According to r²SCAN, an O atom (neighbours In at 2.06 Å (which has 5 O), In at 2.09 Å (4 O), In at 2.10 Å (5 O); 2.63 Å from the defect) at interstitial H (charge -1; as H on metal; nearest metals Zn at 1.8 Å, In at 2.0 Å, In at 3.3 Å, In at 3.3 Å and In at 3.4 Å) in amorphous ternary oxide containing indium and zinc in a mole ratio of 5 to 1 (remark: not checked against measurements; a learned potential made the glass; usually not the lowest form at this charge; without the cell's charged background, about 0.2 eV higher per unit of positive charge; with the core hole its sign may differ) has an O 1s XPS binding energy shift (initial-state approximation) referenced to the mean of all O sites in the defect-free film of -0.06 eV and a change in the atom's initial-state O 1s binding energy on introducing the defect of -0.49 eV. At the r²SCAN level, an O atom (bonded to 1 In and 3 Zn; 3.23 Å from the defect) at an O vacancy (charge +2; the missing O was bonded to 1 In and 3 Zn; nearest metals Zn at 1.9 Å, Zn at 2.3 Å, In at 2.3 Å, Zn at 2.6 Å and Zn at 2.9 Å) in amorphous In-Zn oxide (In:Zn = 1:2) (remark: not checked against measurements; a learned potential made the glass; without the cell's charged background, about 0.2 eV higher per unit of positive charge; with the core hole its sign may differ) shows an O 1s XPS binding energy shift (initial-state approximation) referenced to the mean of all O sites in the defect-free film of -0.22 eV and a change in the atom's initial-state O 1s binding energy on introducing the defect of -0.03 eV. According to r²SCAN, an O atom (bonded to 1 Ga and 3 Zn; to 3 Zn without the defect; 3.10 Å from the defect) at an O vacancy holding two H (charge +2; as one H on metal and a hydroxyl; the missing O was bonded to 2 Ga and 1 Zn; nearest metals Zn at 1.7 Å, Ga at 1.8 Å, Ga at 3.0 Å, Ga at 3.1 Å and Ga at 3.6 Å) in amorphous ternary oxide containing gallium and zinc in a mole ratio of 1 to 1 (remark: not checked against measurements; a learned potential made the glass; includes a lasting rearrangement of the glass; without the cell's charged background, about 0.2 eV higher per unit of positive charge; with the core hole its sign may differ) has an O 1s XPS binding energy shift (initial-state approximation) referenced to the mean of all O sites in the defect-free film of 0.62 eV and a change in the atom's initial-state O 1s binding energy on introducing the defect of 1.14 eV. At the r²SCAN level, an O atom (bonded to 4 Zn; 2.77 Å from the defect) at an O vacancy holding two H (charge 0; as two H on metals; the missing O was bonded to 4 Zn; nearest metals Zn at 1.6 Å, Zn at 1.8 Å, Zn at 2.3 Å, Zn at 2.6 Å and Zn at 3.4 Å) in amorphous ternary oxide containing gallium and zinc in a mole ratio of 1 to 2 (remark: not checked against measurements; a learned potential made the glass; with the core hole its sign may differ) shows an O 1s XPS binding energy shift (initial-state approximation) referenced to the mean of all O sites in the defect-free film of 0.45 eV and a change in the atom's initial-state O 1s binding energy on introducing the defect of 0.34 eV. According to r²SCAN, an O atom (bonded to 1 In, 1 Ga and 1 Zn; 2.63 Å from the defect) at an O vacancy with one H 4.1 Å away (charge -1; as H on metal; the missing O was bonded to 2 Ga and 1 Zn; the metals nearest to the vacant site are In at 2.0 Å, In at 2.1 Å, In at 2.4 Å, Ga at 2.8 Å and Ga at 3.5 Å) in amorphous InGaZnO4 (remark: not checked against measurements; a learned potential made the glass; it may ionize in a larger cell; metals trap two of the electrons, and in HSE06 such forms are almost never as stable as charge +1; without the cell's charged background, about 0.2 eV higher per unit of positive charge; with the core hole its sign may differ) has an O 1s XPS binding energy shift (initial-state approximation) referenced to the mean of all O sites in the defect-free film of -0.01 eV and a change in the atom's initial-state O 1s binding energy on introducing the defect of -0.40 eV. According to r²SCAN, an O atom (bonded to 2 Ga and 2 Zn; 3.22 Å from the defect) at an O vacancy holding one H (charge +1; as H on metal; the missing O was bonded to 2 In and 1 Zn; nearest metals In at 2.1 Å, Zn at 2.5 Å, Zn at 2.6 Å, In at 2.7 Å and Zn at 3.2 Å) in a-In–Ga–Zn–O with cation ratio In:Ga:Zn = 2:1:2 (remark: not checked against measurements; a learned potential made the glass; without the cell's charged background, about 0.2 eV higher per unit of positive charge; with the core hole its sign may differ) has an O 1s XPS binding energy shift (initial-state approximation) referenced to the mean of all O sites in the defect-free film of 0.46 eV and a change in the atom's initial-state O 1s binding energy on introducing the defect of 0.11 eV. At the r²SCAN level, an O atom (bonded to 1 In, 1 Ga and 1 Zn; 3.90 Å from the defect) at interstitial H (charge -1; as H on metal; nearest metals Zn at 1.8 Å, Zn at 1.8 Å, Zn at 2.5 Å, Zn at 2.7 Å and In at 3.0 Å) in a-In–Ga–Zn–O with cation ratio In:Ga:Zn = 1:1:2 (remark: not checked against measurements; a learned potential made the glass; usually not the lowest form at this charge; without the cell's charged background, about 0.2 eV higher per unit of positive charge; with the core hole its sign may differ) shows an O 1s XPS binding energy shift (initial-state approximation) referenced to the mean of all O sites in the defect-free film of 0.03 eV and a change in the atom's initial-state O 1s binding energy on introducing the defect of -0.07 eV. According to r²SCAN, an O atom (bonded to 2 In and 1 Ga; 2.42 Å from the defect) at interstitial H (charge -1; as H on metal; nearest metals Zn at 1.6 Å, In at 2.0 Å, In at 2.7 Å, Ga at 3.1 Å and In at 3.4 Å) in a-In–Ga–Zn–O with cation ratio In:Ga:Zn = 3:1:1 (remark: not checked against measurements; a learned potential made the glass; usually not the lowest form at this charge; without the cell's charged background, about 0.2 eV higher per unit of positive charge; with the core hole its sign may differ) has an O 1s XPS binding energy shift (initial-state approximation) referenced to the mean of all O sites in the defect-free film of -0.68 eV and a change in the atom's initial-state O 1s binding energy on introducing the defect of -0.57 eV. At the r²SCAN level, an O atom (bonded to 1 In and 2 Zn; 2.92 Å from the defect) at an O vacancy holding one H (charge -1; as H on metal; the missing O was bonded to 1 In, 1 Ga and 2 Zn; nearest metals Ga at 1.8 Å, Zn at 1.8 Å, In at 2.4 Å, Zn at 2.4 Å and Ga at 2.6 Å) in a-In–Ga–Zn–O with cation ratio In:Ga:Zn = 3:2:1 (remark: not checked against measurements; a learned potential made the glass; it may ionize in a larger cell; metals trap two of the electrons, and in HSE06 such forms are almost never as stable as charge +1; without the cell's charged background, about 0.2 eV higher per unit of positive charge; with the core hole its sign may differ) shows an O 1s XPS binding energy shift (initial-state approximation) referenced to the mean of all O sites in the defect-free film of -0.34 eV and a change in the atom's initial-state O 1s binding energy on introducing the defect of -0.05 eV. According to r²SCAN, an O atom (bonded to 4 Zn; 3.91 Å from the defect) at an O vacancy holding one H (charge -1; as H on metal; the missing O was bonded to 1 Ga and 3 Zn; nearest metals Ga at 1.6 Å, Zn at 1.8 Å, Zn at 2.1 Å, Zn at 2.7 Å and Ga at 3.2 Å) in amorphous ternary oxide containing gallium and zinc in a mole ratio of 1 to 5 (remark: not checked against measurements; a learned potential made the glass; metals trap two of the electrons, and in HSE06 such forms are almost never as stable as charge +1; without the cell's charged background, about 0.2 eV higher per unit of positive charge; with the core hole its sign may differ) has an O 1s XPS binding energy shift (initial-state approximation) referenced to the mean of all O sites in the defect-free film of -0.47 eV and a change in the atom's initial-state O 1s binding energy on introducing the defect of 0.00 eV. According to r²SCAN, an O atom (bonded to 1 In and 2 Ga; 2.65 Å from the defect) (the higher in shift of 2 such) at interstitial H (charge -1; as H on metal; nearest metals Ga at 1.6 Å, In at 2.0 Å, In at 3.3 Å, Ga at 3.4 Å and Ga at 3.5 Å) in amorphous ternary oxide containing indium and gallium in a mole ratio of 1 to 5 (remark: not checked against measurements; a learned potential made the glass; usually not the lowest form at this charge; without the cell's charged background, about 0.2 eV higher per unit of positive charge; with the core hole its sign may differ) has an O 1s XPS binding energy shift (initial-state approximation) referenced to the mean of all O sites in the defect-free film of -0.67 eV and a change in the atom's initial-state O 1s binding energy on introducing the defect of 0.05 eV. At the r²SCAN level, an O atom (bonded to 2 In and 2 Ga; to 3 In and 2 Ga without the defect; 3.50 Å from the defect) at an O vacancy holding one H (charge +1; as H on metal; the missing O was bonded to 2 In and 2 Ga; nearest metals Ga at 1.8 Å, Ga at 2.6 Å, In at 2.7 Å, Ga at 3.5 Å and Ga at 3.5 Å) in amorphous ternary oxide containing indium and gallium in a mole ratio of 2 to 1 (remark: not checked against measurements; a learned potential made the glass; includes a lasting rearrangement of the glass; without the cell's charged background, about 0.2 eV higher per unit of positive charge; with the core hole its sign may differ) shows an O 1s XPS binding energy shift (initial-state approximation) referenced to the mean of all O sites in the defect-free film of -0.07 eV and a change in the atom's initial-state O 1s binding energy on introducing the defect of -0.19 eV. At the r²SCAN level, an O atom (bonded to 1 In, 1 Ga and 2 Zn; 3.24 Å from the defect) at an O vacancy (charge 0; the missing O was bonded to 2 In and 1 Zn; nearest metals In at 1.7 Å, In at 2.2 Å, Zn at 2.4 Å, In at 3.0 Å and In at 3.1 Å) in a-In–Ga–Zn–O with cation ratio In:Ga:Zn = 2:1:3 (remark: not checked against measurements; a learned potential made the glass; with the core hole its sign may differ) shows an O 1s XPS binding energy shift (initial-state approximation) referenced to the mean of all O sites in the defect-free film of 0.45 eV and a change in the atom's initial-state O 1s binding energy on introducing the defect of 0.03 eV. According to r²SCAN, an O atom (bonded to 2 Ga and 1 Zn; to 1 In, 2 Ga and 1 Zn without the defect; 2.65 Å from the defect) at interstitial H (charge -1; as a hydroxyl; nearest metals Ga at 2.4 Å, In at 2.5 Å, Ga at 2.7 Å, Zn at 2.7 Å and In at 2.7 Å) in a-In–Ga–Zn–O with cation ratio In:Ga:Zn = 2:1:1 (remark: not checked against measurements; a learned potential made the glass; metals trap two of the electrons, and in HSE06 such forms are almost never as stable as charge +1; includes a lasting rearrangement of the glass; without the cell's charged background, about 0.2 eV higher per unit of positive charge; with the core hole its sign may differ) has an O 1s XPS binding energy shift (initial-state approximation) referenced to the mean of all O sites in the defect-free film of 0.18 eV and a change in the atom's initial-state O 1s binding energy on introducing the defect of 0.12 eV. According to r²SCAN, an O atom (bonded to 1 In and 3 Zn; 3.59 Å from the defect) at an O vacancy (charge +2; the missing O was bonded to 4 Zn; nearest metals Zn at 1.9 Å, Zn at 2.2 Å, Zn at 2.5 Å, Zn at 2.5 Å and Zn at 3.3 Å) in amorphous In-Zn oxide (In:Zn = 1:5) (remark: not checked against measurements; a learned potential made the glass; without the cell's charged background, about 0.2 eV higher per unit of positive charge; with the core hole its sign may differ) has an O 1s XPS binding energy shift (initial-state approximation) referenced to the mean of all O sites in the defect-free film of -0.01 eV and a change in the atom's initial-state O 1s binding energy on introducing the defect of -0.06 eV. According to r²SCAN, an O atom (bonded to 1 In, 1 Ga and 1 Zn; 2.55 Å from the defect) at interstitial H (charge -1; as a hydroxyl; nearest metals In at 2.5 Å, Zn at 2.6 Å, In at 2.7 Å, In at 2.7 Å and Zn at 2.8 Å) in a-In–Ga–Zn–O with cation ratio In:Ga:Zn = 1:2:1 (remark: not checked against measurements; a learned potential made the glass; it may ionize in a larger cell; metals trap two of the electrons, and in HSE06 such forms are almost never as stable as charge +1; includes a lasting rearrangement of the glass; without the cell's charged background, about 0.2 eV higher per unit of positive charge; with the core hole its sign may differ) has an O 1s XPS binding energy shift (initial-state approximation) referenced to the mean of all O sites in the defect-free film of -0.30 eV and a change in the atom's initial-state O 1s binding energy on introducing the defect of -0.35 eV. At the r²SCAN level, an O atom (bonded to 2 In, 1 Ga and 1 Zn; 2.90 Å from the defect) at interstitial H (charge +1; as a hydroxyl; nearest metals In at 2.5 Å, In at 2.6 Å, In at 2.6 Å, In at 2.7 Å and Ga at 2.8 Å) in a-In–Ga–Zn–O with cation ratio In:Ga:Zn = 4:1:1 (remark: not checked against measurements; a learned potential made the glass; without the cell's charged background, about 0.2 eV higher per unit of positive charge; with the core hole its sign may differ) shows an O 1s XPS binding energy shift (initial-state approximation) referenced to the mean of all O sites in the defect-free film of 0.30 eV and a change in the atom's initial-state O 1s binding energy on introducing the defect of 0.13 eV. At the r²SCAN level, an O atom (bonded to 3 Ga; 3.11 Å from the defect) at an O vacancy (charge 0; the missing O was bonded to 3 Ga; nearest metals Ga at 1.5 Å, Ga at 1.6 Å, Ga at 2.6 Å, Ga at 3.5 Å and Zn at 3.5 Å) in a-In–Ga–Zn–O with cation ratio In:Ga:Zn = 1:4:1 (remark: not checked against measurements; a learned potential made the glass; with the core hole its sign may differ) shows an O 1s XPS binding energy shift (initial-state approximation) referenced to the mean of all O sites in the defect-free film of -0.25 eV and a change in the atom's initial-state O 1s binding energy on introducing the defect of -0.19 eV. At the r²SCAN level, an O atom (bonded to 2 In and 2 Zn; 3.40 Å from the defect) at an O vacancy holding one H (charge +1; as H on metal; the missing O was bonded to 2 In and 2 Zn; nearest metals Zn at 1.9 Å, Zn at 2.0 Å, In at 2.2 Å, In at 2.4 Å and Ga at 3.3 Å) in a-In–Ga–Zn–O with cation ratio In:Ga:Zn = 5:1:3 (remark: not checked against measurements; a learned potential made the glass; without the cell's charged background, about 0.2 eV higher per unit of positive charge; with the core hole its sign may differ) shows an O 1s XPS binding energy shift (initial-state approximation) referenced to the mean of all O sites in the defect-free film of -0.44 eV and a change in the atom's initial-state O 1s binding energy on introducing the defect of -0.05 eV. At the r²SCAN level, an O atom (bonded to 1 In and 2 Ga; 2.72 Å from the defect) at an O vacancy with one H 2.3 Å away (charge -1; as H on metal; the missing O was bonded to 1 In and 3 Ga; the metals nearest to the vacant site are Ga at 1.6 Å, Ga at 1.7 Å, Ga at 2.3 Å, In at 2.7 Å and Ga at 3.3 Å) in amorphous In-Ga oxide (In:Ga = 1:2) (remark: not checked against measurements; a learned potential made the glass; metals trap two of the electrons, and in HSE06 such forms are almost never as stable as charge +1; without the cell's charged background, about 0.2 eV higher per unit of positive charge; with the core hole its sign may differ) shows an O 1s XPS binding energy shift (initial-state approximation) referenced to the mean of all O sites in the defect-free film of 0.09 eV and a change in the atom's initial-state O 1s binding energy on introducing the defect of 0.28 eV. At the r²SCAN level, an O atom (bonded to 2 In and 1 Ga; 3.22 Å from the defect) at an O vacancy with one H 2.5 Å away (charge -1; as H on metal; the missing O was bonded to 2 In, 1 Ga and 1 Zn; the metals nearest to the vacant site are In at 1.8 Å, In at 1.9 Å, Ga at 2.3 Å, Zn at 2.5 Å and Zn at 3.7 Å) in a-In–Ga–Zn–O with cation ratio In:Ga:Zn = 1:3:2 (remark: not checked against measurements; a learned potential made the glass; metals trap two of the electrons, and in HSE06 such forms are almost never as stable as charge +1; without the cell's charged background, about 0.2 eV higher per unit of positive charge; with the core hole its sign may differ) shows an O 1s XPS binding energy shift (initial-state approximation) referenced to the mean of all O sites in the defect-free film of 0.15 eV and a change in the atom's initial-state O 1s binding energy on introducing the defect of -0.05 eV. At the r²SCAN level, an O atom (bonded to 1 In, 2 Ga and 1 Zn; 3.10 Å from the defect) at interstitial H (charge -1; as a hydroxyl; nearest metals Ga at 2.6 Å, Ga at 2.6 Å, Ga at 2.8 Å, Ga at 3.4 Å and Zn at 3.4 Å) in a-In–Ga–Zn–O with cation ratio In:Ga:Zn = 2:3:1 (remark: not checked against measurements; a learned potential made the glass; it may ionize in a larger cell; metals trap two of the electrons, and in HSE06 such forms are almost never as stable as charge +1; without the cell's charged background, about 0.2 eV higher per unit of positive charge; with the core hole its sign may differ) shows an O 1s XPS binding energy shift (initial-state approximation) referenced to the mean of all O sites in the defect-free film of 0.42 eV and a change in the atom's initial-state O 1s binding energy on introducing the defect of 0.00 eV. At the r²SCAN level, an O atom (bonded to 2 In and 2 Zn; 3.66 Å from the defect) at interstitial H (charge +1; as a hydroxyl; nearest metals Zn at 2.4 Å, In at 2.5 Å, Zn at 2.5 Å, In at 2.9 Å and Zn at 3.1 Å) in amorphous ternary oxide containing indium and zinc in a mole ratio of 2 to 1 (remark: not checked against measurements; a learned potential made the glass; without the cell's charged background, about 0.2 eV higher per unit of positive charge; with the core hole its sign may differ) shows an O 1s XPS binding energy shift (initial-state approximation) referenced to the mean of all O sites in the defect-free film of -0.06 eV and a change in the atom's initial-state O 1s binding energy on introducing the defect of 0.03 eV. At the r²SCAN level, an O atom (bonded to 4 In; 3.90 Å from the defect) at an O vacancy holding one H (charge -1; as H on metal; the missing O was bonded to 3 In; nearest metals In at 1.7 Å, In at 1.9 Å, In at 2.2 Å, In at 3.3 Å and In at 3.7 Å) in In2O3 in the amorphous state (remark: not checked against measurements; a learned potential made the glass; the structure isn't a minimum in HSE06; it may ionize in a larger cell; metals trap two of the electrons, and in HSE06 such forms are almost never as stable as charge +1; without the cell's charged background, about 0.2 eV higher per unit of positive charge; with the core hole its sign may differ) shows an O 1s XPS binding energy shift (initial-state approximation) referenced to the mean of all O sites in the defect-free film of 0.16 eV and a change in the atom's initial-state O 1s binding energy on introducing the defect of 0.18 eV.